{"formula": "Li2Mg3Ge2Se8", "sg": "P21/m", "xc": "HSE06", "calculated minimum direct band gap [eV]": 2.20, "calculated band gap with SOC [eV]": 2.08}
{"formula": "In2MgK2Cs2As4", "sg": "Pbcm, No. 57", "xc": "HSE06", "calculated minimum direct band gap [eV]": 1.76}
{"formula": "Ba2Si2Te", "sg": "I-42d, No. 122", "xc": "HSE06", "calculated minimum direct band gap [eV]": 1.67, "calculated band gap with SOC [eV]": 1.63}
{"formula": "BeCu2SiTe4", "sg": "I-4, No. 82", "xc": "HSE06", "calculated minimum direct band gap [eV]": 1.71, "calculated band gap with SOC [eV]": 1.16}
{"formula": "CaIr2O4", "sg": "Fd-3m", "xc": "HSE06", "calculated minimum direct band gap [eV]": 3.12, "calculated band gap with SOC [eV]": 2.86}
{"formula": "LiNaTe", "sg": "Pnma, No. 62", "xc": "HSE06", "calculated minimum direct band gap [eV]": 3.23}
{"formula": "Mg3As2", "sg": "C2/m, No. 12", "xc": "r2SCAN+rVV10", "calculated minimum direct band gap [eV]": 1.69, "observed": "Mg3As2 (cubic, Ia-3): band gap = 2.6 eV"}
{"formula": "Mg3HgSe4", "sg": "I-42m", "xc": "HSE06", "calculated minimum direct band gap [eV]": 2.52, "calculated band gap with SOC [eV]": 2.39}
{"formula": "SnRb2P2", "sg": "Ibam, No. 72", "xc": "HSE06", "calculated minimum direct band gap [eV]": 2.27, "calculated band gap with SOC [eV]": 1.99}
{"formula": "Mg3CuLuS5", "sg": "Cmcm, No. 63", "xc": "HSE06", "calculated minimum direct band gap [eV]": 2.99}
{"formula": "orthorhombic YLaO3", "xc": "HSE06", "calculated minimum direct band gap [eV]": 6.36, "calculated band gap with SOC [eV]": 6.34, "ρ [g/cc]": 6.04, "decomposition energy ΔEd (compound minus competing phases) [meV per atom]": 31}
{"formula": "Mo4W2LiNa3Se8", "sg": "P-1, No. 2", "xc": "HSE06", "calculated minimum direct band gap [eV]": 1.85, "calculated band gap with SOC [eV]": 1.77}
{"formula": "Bi4Mo2O13", "sg": "P1, No. 1", "xc": "HSE06", "calculated minimum direct band gap [eV]": 3.10}
{"formula": "Cr4Bi2O15", "sg": "C2, No. 5", "xc": "HSE06", "calculated minimum direct band gap [eV]": 3.07, "calculated band gap with SOC [eV]": 2.97}
{"formula": "CuLi2SbS4", "sg": "I-42m, No. 121", "xc": "HSE06", "calculated minimum direct band gap [eV]": 1.97, "calculated band gap with SOC [eV]": 1.91}
{"formula": "GaBi2TlO6", "sg": "Pcc2, No. 27", "xc": "HSE06", "calculated minimum direct band gap [eV]": 2.19, "calculated band gap with SOC [eV]": 2.11}
{"formula": "La2O2CN2", "sg": "P-3m1, No. 164", "xc": "HSE06", "calculated minimum direct band gap [eV]": 5.09}
{"formula": "Pb2Ag3Ge3P6", "sg": "I-43m, No. 217", "xc": "r2SCAN", "calculated minimum direct band gap [eV]": 0.79}
{"formula": "WSm6O12", "sg": "R-3, No. 148", "xc": "HSE06", "remark": "4f levels left out", "calculated minimum direct band gap [eV]": 4.61}
{"formula": "Rb2SiSb2", "sg": "Ibam", "xc": "HSE06", "calculated minimum direct band gap [eV]": 1.38, "calculated band gap with SOC [eV]": 1.17}
{"formula": "Sb2Te3", "sg": "Pnma, No. 62", "xc": "HSE06+D3", "calculated minimum direct band gap [eV]": 0.91, "calculated band gap with SOC [eV]": 0.53, "ρ [g/cc]": 6.81, "decomposition energy ΔEd (compound minus competing phases) [meV per atom]": 34, "observed": "Sb2Te3 (R-3m): density = 6.5 g/cm³ (300 K); Sb2Te3 (rhombohedral, R-3m): band gap = 0.3 eV"}
{"formula": "Cu2SnSeS2", "sg": "Cmc21", "xc": "HSE06", "calculated minimum direct band gap [eV]": 0.59, "calculated band gap with SOC [eV]": 0.59}
{"formula": "ordered GeTe0.8S0.2", "sg": "Imm2, No. 44", "xc": "HSE06", "calculated minimum direct band gap [eV]": 0.68}
{"formula": "Zr2HfLi6N6", "sg": "P-31m, No. 162", "xc": "HSE06", "calculated minimum direct band gap [eV]": 3.44, "calculated band gap with SOC [eV]": 2.78}
{"formula": "ordered Mg0.5Hg0.5S", "sg": "I-42d, No. 122", "xc": "HSE06", "calculated minimum direct band gap [eV]": 2.30, "calculated band gap with SOC [eV]": 2.29}
{"formula": "WMgSiN4", "sg": "R3, No. 146", "xc": "HSE06", "calculated minimum direct band gap [eV]": 3.99, "calculated band gap with SOC [eV]": 3.91}
{"formula": "Lu3Ba4HO7Br2", "sg": "I4mm, No. 107", "xc": "HSEsol", "calculated minimum direct band gap [eV]": 5.17, "ρ [g/cc]": 7.08, "decomposition energy ΔEd (compound minus competing phases) [meV per atom]": 29}
{"formula": "Nb3AgO8", "sg": "C2/c, No. 15", "xc": "HSE06", "calculated minimum direct band gap [eV]": 3.22, "calculated band gap with SOC [eV]": 2.96}
{"formula": "NaSbSe2", "sg": "R-3m", "xc": "r2SCAN+rVV10", "calculated minimum direct band gap [eV]": 1.12, "observed": "NaSbSe2 (Fm-3m): band gap = 1.3 eV (298 K, approximate)"}
{"formula": "VMg3S4", "sg": "Cmmm, No. 65", "xc": "HSE06", "calculated minimum direct band gap [eV]": 3.06}
{"formula": "ordered BeSe0.25S0.75", "sg": "Pmn21, No. 31", "xc": "HSE06", "calculated minimum direct band gap [eV]": 4.70}
{"formula": "Zn3As2O8", "sg": "Cmce, No. 64", "xc": "HSE06", "calculated minimum direct band gap [eV]": 4.04, "ρ [g/cc]": 5.48, "decomposition energy ΔEd (compound minus competing phases) [meV per atom]": 56, "observed": "Zn3As2O8 (phase not stated): density = 4.913 g/cm³ (288 K)"}